Simulation summary

BaCaZn$_2$Sn$_2$ in P$\bar{3}$m1, trigonal by DFT-r2SCAN -> E$_{form}$ -0.61 eV atom⁻¹